Calculated properties

## 3C-SiC (space group #216), Pb_C center, at the chemical-potential limit giving the lowest formation energy, Δμ(Pb) = 0 eV, Δμ(C) = -0.59 eV (elemental references)
r²SCAN with HSE06 band edges results
remark: not converged with the cell's size; not checked against measurements
defect formation energy at the valence band maximum (q = +2): 7.09 eV
defect formation energy at the valence band maximum (q = +1): 7.94 eV
defect formation energy at the valence band maximum (q = 0): 9.23 eV
formation energy (EF = Eg/2): 9.06 eV

## free-standing (100) slab of antipolar orthorhombic (Pbca) HfO₂ with 6 cation layers, HF adsorbed on both surfaces at 2 per 26 Å² each, indexed to lattice parameters 10.0, 5.2 and 5.0 Å
r²SCAN+rVV10 results
remark: not checked against measurements
CN_eff (cation layer 1 from the surface, two-face average): 6.6
CN_eff (cation layer 2 from the surface, two-face average): 6.9
CN_eff (cation layer 3 from the surface, two-face average): 6.9

## gas-phase reaction Pb(NEt2)4 → Pb(NHEt)(NEt2)3 + C2H4
PBE0-D3(BJ) results
imaginary frequency of the transition state (absolute value): 1346 1/cm
interatomic distance between carbon and hydrogen in the transition state, for the bond that breaks: 1.626 Å
interatomic distance between nitrogen and carbon in the transition state, for the bond that breaks: 1.531 Å
d(N-H) of the forming bond in the transition state: 1.181 Å

## rhombohedral YOF (space group #166), S_O center
G0W0@r²SCAN + r²SCAN relaxation energies results
remark: the host's gap may be too narrow; the carriers probably lie mostly on the host's atoms; not converged with the cell's size; not checked against measurements
(0/2+) thermodynamic transition level above the valence band edge: 2.23 eV